Calculated properties

| Formula | Space group | Functional | Wavenumber of the lowest-lying optical phonon at the Brillouin zone centre (negative if imaginary) [cm⁻¹] |
|---|---|---|---|
| LuSi2NbO8 | I-4m2 | MACE-MPA-0+D3(BJ) (machine-learned potential) | 125.3 |